First-principles data

1. Sr2CdSb2 (space group Cmc21): r2SCAN meta-GGA calculated electronic band gap 1.02 eV
2. MgSn$_4$S$_2$Te$_3$ (space group I4/mmm): DFT (PBEsol) calculated electronic band gap 0.00 eV
3. La$_3$O$_8$ (space group P-62m): DFT (PBEsol) calculated electronic band gap 0.00 eV
4. CrPt4Ni3 (space group I4/mmm), -1.2% uniaxial strain along [001]: DFT (PBEsol) calculated electronic band gap 0.00 eV